[hybrid DFT (HSE06)] KAsS3 [P1, No. 1]: calculated largest spacing between adjacent energy levels near the Fermi level = 2.842 eV, calculated energy of the lowest unoccupied state relative to the highest occupied state = 2.842 eV
[MACE-MPA-0 (machine-learned potential)] Nb4BC [Fdd2, No. 43]: formation energy per atom = -0.42 eV atom⁻¹
[DFT (LDA)] SnTeS4 [Pmn21, No. 31], freestanding sheet, 4-layer stack (remark: doubtful): EA = 5.28 eV
[WC] TaMo4CN4 [P3m1], neutral N vacancy (site 3 of 4), 40-atom cell, from the pure elements (remark: doubtful: it includes the strain energy of another functional's geometry): energy of formation = 1.96 eV
[PET-MAD-S 1.6 (machine-learned potential)] As10Te3 [R-3m, No. 166], neutral As antisite on the Te site (As_Te) (3-fold site), arsenic-rich, 52 atoms/cell (remark: doubtful: it includes the strain energy of another functional's geometry): energy of formation = 0.35 eV
[r2SCAN+D3(BJ)-ATM] Sc2In3GaN6 [Pm, No. 6], neutral missing N atom (v_N) (next to 5 In and 1 Sc), 24-atom supercell, referenced to the pure elements: energy of formation = 2.25 eV
[DFT (r2SCAN)] TiAuCuIn [F-43m], (110) surface, 4.5 Å film: mean density of states in a window of roughly ±0.2 eV centred on E_F = 0.842 states/eV per atom
[DFT (r2SCAN)] Ba3Au, (11-20) film, about 14 Å thick: WF = 2.39 eV